## InGaZnO4 (indium gallium zinc oxide) [P2/m, #10], F on the O site adjacent to interstitial F, Ga and Zn ordered in rows, charge +1, spin 1/2, on the O site with 2 Ga and 2 Zn at a mean 1.99 Å, about C1 symmetry, nucleus: Ga with 5 O at 1.89 to 2.09 Å, 3.5 Å from the atom with the most spin
PBEsol on HSE06 geometries results
remark: the isotropic part lacks core polarization
isotropic hf interaction constant a of ⁶⁹Ga: -44.5 MHz
⁶⁹Ga anisotropic hyperfine parameter b (A∥ = a + 2b): 1.78 MHz

## BBr adsorbed on W(110)
rev-vdW-DF2 results
remark: this method missed its lab check
energy of formation from BH3(g), HBr(g) and H2(g): -2.66 eV

## gas-phase electron-impact dissociative ionization e + BH2(NH3) → BH2⁺ + NH3 + 2e
B2GP-PLYP-D3(BJ)//ωB97X-D3(BJ) results
remark: not checked against measurements
thermochemical reaction threshold ΔE(0 K): 9.44 eV

## clean β-Si3N4(0001), etch step *NH2 + *NH → *N + NH3(g) (NH3 forming from NH2 and a neighbouring NH; once the site has reacted with 3 HF), periodic surface cell, 1.50 nm² in area
r2SCAN+rVV10 results
remark: not checked against measurements; the surface is metastable, as it has a lower form
product desorption energy: 2.47 eV

## SiOₓ (amorphous, x = 1.75, cell formula Si40O70), reaction Si-O + HF → Si-F + H-O of one molecule with one Si-O bond, attack on Si bonded to 4 O, cleaving one 1.63 Å bond to O that bridges 2 Si at 139°, site chosen for low product energy
rev-vdW-DF2 on r2SCAN+rVV10 geometries results
remark: not checked against measurements; the glass is a bond-switching model
insertion energy of the intact molecule from the gas phase to a site beside the bond in the empty glass: -0.40 eV

## gaseous RhMeCl⁺, triplet, cation of: chloro(methyl)rhodium
ωB97X-D3(BJ) results
Rh–C distance: 1.984 Å
Rh–Cl distance: 2.137 Å
C–Rh–Cl interatomic angle: 96 degrees

## bare NiAl (110) substrate, surface Al atom (bonded to 6 Ni and 4 Al, and to Cl of the adsorbate; level with the adsorbate-free surface's top heavy atom) beside reacted SiHCl3 (split into Cl2HSi (on Ni) and Cl (on Al and Ni)), adsorption density 1.08 nm⁻²
r2SCAN+rVV10 results
remark: other products may be lower
distance from Al to its nearest bonded Ni neighbour: 2.42 Å
longest Al–Ni bond length: 2.60 Å
length of the shortest aluminum–aluminum bond: 2.82 Å
largest bond length d(Al–Al): 2.97 Å
surface–adsorbate Al–Cl bond length: 2.31 Å

## neutral F atom interacting with a neutral As atom in vacuum, most stable electronic state found within the spin-unrestricted approach
scalar-relativistic r2SCAN results
N↑ − N↓ at 0.45 Å separation: 2
N↑ − N↓ at 0.5 Å separation: 2
N↑ − N↓ at 0.6 Å separation: 0.00
N↑ − N↓ at 0.7 Å separation: 2
N↑ − N↓ at 0.8 Å separation: 2
N↑ − N↓ at 0.9 Å separation: 2

## Si(100) (2×1) reconstructed surface with every dimer atom capped by one H, MoOCl4 adsorbed, 1.18 nm² of surface per supercell
r2SCAN+rVV10 results
remark: not checked against measurements; an electron probably moves on adsorption
molecular E_ads, negative for exothermic adsorption: -0.75 eV

## neutral Na atom interacting with a neutral Mo atom in vacuum, most stable electronic state found within the spin-unrestricted approach
scalar-relativistic r2SCAN results
⟨S²⟩ at 0.2 Å: 3.75
⟨S²⟩ at 0.25 Å: 3.75
⟨S²⟩ at 0.3 Å: 0.75
⟨S²⟩ at 0.35 Å: 0.75
⟨S²⟩ at 0.4 Å: 3.76
⟨S²⟩ at 0.45 Å: 3.76

## gaseous MoCpCl(CO), name: carbonylchloro(cyclopentadienyl)molybdenum
ωB97X-D3(BJ) results
E_ZPE: 2.564 eV

## +2 charge state of a peroxide created by self-trapping of holes in a-In-Ga-O (In-to-Ga ratio of 1 to 1), located within a few Å of an O atom contributing to the VBM, whose bonds to In were originally 2.04, 2.10 and 2.11 Å long
HSE06 results
remark: a learned potential made the glass; not checked against measurements, and a related check on crystals missed; a single hole may be bound too weakly; one site in one model
correlation energy U: -0.22 eV

## ZnO (P63mc) with Se on 2.78% of the O sites (1.2×10²¹ cm⁻³), periodic array of neutral dopants, at the undoped r2SCAN lattice, no spin-orbit coupling
r²SCAN results
remark: not checked against measurements
conduction band velocity renormalization v/v_undoped at the nominal Fermi level for one electron per dopant (corrected for Brillouin-zone folding): 1.01
fraction of spectral weight remaining in the unfolded conduction band at the one-electron-per-dopant filling level: 95 %
contribution of selenium orbitals to the conduction band at the hypothetical Fermi surface for one electron per dopant: 1.9 %
projected weight of the undoped conduction band on the atom to be replaced, at the level one electron per dopant would reach: 1.6 %

## B3 AlP, Zr on the Al site, 1×10²⁰ cm⁻³ of defects in the +1 charge state, neglecting phonon-carrier scattering
HSE06 (partly with r2SCAN force constants) + T-matrix and Boltzmann transport results
remark: the same calculation in r2SCAN missed its lab check on dopants that give free carriers; the defect's scattering is probably a little low; from a small supercell, whose images affect the defect strongly
κ_lat(200 K): 59.5 W/(m K)
κ_lat(400 K): 34.7 W/(m K)
κ_lat(600 K): 25.0 W/(m K)

## neutral Rb atom interacting with a neutral In atom in vacuum, head-on impact, CM-frame energies, lowest electronic state obtained
scalar-relativistic ωB97M-V results
remark: not checked against measurements
apsis of the collision at 1000 eV: 0.683 Å
apsis of the collision at 3000 eV: 0.4798 Å

## an SnS-type monolayer of SnS, at -2% biaxial strain, uniform polarization reversal at fixed lattice, at the transition state
r2SCAN+rVV10 results
remark: not checked against measurements
minimum Sn–S distance for 5-fold coordinated Sn: 2.55 Å
longest Sn–S bond length (5-fold coordinated Sn): 3.12 Å

## TiO2 [P42/mnm], slip by [001] on (110), between atomic planes 0.71 Å apart
LDA on r2SCAN geometries results
remark: not checked against measurements
unstable stacking energy, atoms relaxed laterally as well as along the fault normal: 1427 mJ/m²

## bare monoclinic ZrO2(-111) substrate, ordered monolayer of the carboxylic acid C11H5F17O2 (R-COOH → RCOO* + H*, R = 1H,1H,2H,2H-perfluorodecyl, H* on a surface anion), Γ = 3.38 molecules nm⁻², 3/cell
r2SCAN+rVV10 on rev-vdW-DF2 geometries results
remark: not checked against measurements
energy change per molecule on reaction of the gas with the uncoated surface (negative if energy is released): -3.18 eV

## Mo(110) slab with an adatom, reaction Mo(acac)3* → Mo(acac)3(g) at the added Mo atom (originally bonded to 4 Mo), periodic surface cell, 1.75 nm² in area
RPBE//r2SCAN+rVV10 results
remark: not checked against measurements; a state may be metastable
E_des(etch product): 2.25 eV

## wurtzite GaN [P63mc], Ge on N's site, net spin 1 μB at charge 0 and 0 μB at charge -1
HISS results
generalized coordinate change ΔQ, charge states 0/-1: 1.55 amu^½ Å
maximum atomic displacement between charge states 0 and -1: 0.08 Å

## InP (space group F-43m) doped with S to 1.2×10²¹ cm⁻³ (6.25% substitution of P), without spin-orbit coupling, r2SCAN+rVV10 cell size and shape kept as before doping, periodically spaced neutral dopants
r²SCAN results
remark: not checked against measurements; the sampled k-points may miss some valleys
EF relative to the CB edge: 1.033 eV

## methyl-functionalized amorphous SiO2 (model of SiOCH) with 2.8 Si-CH3/nm² and 1.4 OH/nm², WCl5 adsorbed, 1.45 nm² of surface per supercell
transition-state theory on r2SCAN+rVV10 results
remark: not checked against measurements; one patch of a glass that a learned potential made; the slab may have a lower form
Arrhenius activation energy of molecular desorption at 250 °C: 0.81 eV
log10 A (s⁻¹), molecular desorption, 250 °C: 17.6
log10 of the rate coefficient for molecular desorption in s⁻¹ at 150 °C: 8.0
log10 of the rate coefficient for molecular desorption in s⁻¹ at 250 °C: 9.8
log10 of the rate coefficient for molecular desorption in s⁻¹ at 350 °C: 11.1
log10 of the rate coefficient for molecular desorption in s⁻¹ at 450 °C: 11.9

## gas-phase reaction Ru(acnac)3 → Ru(acnac)2 + acnac, acnac: 4-methylamino-3-penten-2-onato
a collision-limit estimate on PBE0-D3(BJ) results
remark: not checked against measurements
common logarithm of an upper bound on the high-pressure-limit rate constant in s⁻¹ at 200 °C: -11.9
common logarithm of an upper bound on the high-pressure-limit rate constant in s⁻¹ at 300 °C: -6.0
common logarithm of an upper bound on the high-pressure-limit rate constant in s⁻¹ at 400 °C: -1.9

## O vacancy with 2 added F atoms near the amorphous SiO2/amorphous InGaZnO4 interface, 1.6 Å deep in a-SiO2, measured from interface 1
HISS results
remark: one site in one model; shallow levels aren't counted
q for E_VBM ≤ EF ≤ E_CBM in a-InGaZnO4: 0.00 e

## gas-phase dissociation Si(OH)(OtBu)2 → Si(OH)(OtBu) + OtBu
PBE0-D3(BJ)//ωB97X-D3(BJ) results
remark: not checked against measurements
D_0: 2.94 eV

## breaking of the W-O bond in a cluster model of WO3, WO2(OH)-OWO2OH, on reaction with OH⁻ in the aqueous phase, hydrolysis reaction, 3 additional explicit waters, etchant concentration 1 mol/L
DLPNO-CCSD(T)/CBS//B3LYP-D4 plus ωB97M-V/SMD solvation results
remark: this method missed its lab check; the change with temperature is unreliable; the metal has fewer neighbors than in many solids, so may react far more easily than its film; the metal may hold too few waters; ωB97M-V's barriers on metals are below measured ones; forms with a further bridge, which can be much lower, were left out
decadic logarithm of the Eyring–Polanyi rate per bond in s⁻¹ at 80 °C with etchant at 1 mol dm⁻³: 3.8

## electron-induced loss of a singly charged oxygen cation from gas-phase CrOCl leaving neutral CrCl and 2 free electrons
ωB97M-V//ωB97X-D3(BJ) results
remark: not checked against measurements
thermochemical reaction threshold ΔE(0 K): 18.43 eV

## 3C-SiC, Zr on the Si site, charge-neutral
HSE06 (partly with r2SCAN force constants) + T-matrix and Boltzmann transport results
remark: the same calculation in r2SCAN missed its lab check; may not be converged in the phonon mesh; from a small supercell, whose images affect the defect strongly
κph (T = 300 K, n_def = 1 × 10¹⁷ cm⁻³): 536 W/(m K)
phonon heat conductivity for 1 × 10¹⁸ defects per cubic centimetre at 300 K: 502 W/(m K)
phononic thermal conductivity at 300 K with 1 × 10¹⁹ defects per cubic centimetre: 394 W/(m K)
phonon thermal conductivity at 300 K and a defect density of 1 × 10²⁰ cm⁻³: 213 W/(m K)

## gas-phase dissociation SnEtCl → SnCl + C2H5
B2GP-PLYP-D3(BJ)//ωB97X-D3(BJ) results
remark: not checked against measurements
D_0: 2.15 eV

## cubic In2O3, Pd on the In site, In position of site symmetry S6, defect charge +1, defect density 1E20/cm³, electron-phonon scattering not included
HSE06 (partly with r2SCAN force constants) + T-matrix and Boltzmann transport results
remark: the same calculation in r2SCAN missed its lab check on dopants that give free carriers; the defect's scattering is probably a little low
κ_lat(200 K): 20.3 W/(m K)
κ_lat(400 K): 8.93 W/(m K)
κ_lat(600 K): 6.04 W/(m K)

## bare (0001)-oriented ruthenium surface, surface Ru atom (bonded to 9 Ru, and to Cl and W of the adsorbate; 0.1 Å above the adsorbate-free surface's top heavy atom; one of 2 alike) beside the adsorbed product of the step WCl4* → WCl3* + Cl* (earlier: WCl5 dissociates at its bond to Cl), adsorption density 0.99 nm⁻²
PBEsol ΔSCF on r2SCAN+rVV10 geometries results
remark: its lab check passed, but had no case like this; the product may have lower forms
Ru 3d5/2 core-level binding energy (CLBE, Fermi-level reference, aligned to one measured peak): 279.73 eV
Ru 3d5/2 core-level shift with respect to the substrate line: -0.26 eV

## gaseous ZrCl4(NHMe2), name: tetrachloro(dimethylamine)zirconium
binary-encounter-Bethe (BEB) theory on Hartree-Fock orbitals with an ωB97M-V threshold results
remark: not checked against measurements; Hartree-Fock's electronic state may differ from DFT's
maximum of the total ionization cross section σ_ion(E) for electron collisions: 23.2 Å²
electron impact energy at maximum σ_ion: 74 eV